Calculated properties

r2SCAN predicts that SnO$_{2}$ (P42/mnm) doped on the O site at an atomic ratio Se/(Se+O) of 3.12% (1.7×10²¹ cm⁻³) (periodic array of neutral dopants, at the undoped r2SCAN lattice, site symmetry m) (remark: not checked against measurements; another form is close in energy, and other methods may prefer it) has a lattice strain along c if the cell were freed of 0.592 %, a lattice strain perpendicular to c if the cell were freed of 1.128 %, a linear lattice strain per dopant density of 5.50 Å³ and a computed change in the band gap from the dopants' lattice strain alone of -0.316 eV. r2SCAN predicts that Sb-substituted InGaZnO$_{4}$ (R3m, 25% of the Zn sublattice, 3.1×10²¹ cm⁻³) (crystal with Ga and Zn in separate layers, periodic array of neutral dopants, at the undoped r2SCAN lattice, site symmetry 1) (remark: not checked against measurements; the host is distorted throughout the cell; another form is close in energy, and other methods may prefer it) has a lattice strain along c if the cell were freed of 1.685 %, a lattice strain perpendicular to c if the cell were freed of 0.958 %, a linear lattice strain per dopant density of 3.91 Å³ and a computed change in the band gap from the dopants' lattice strain alone of -0.151 eV.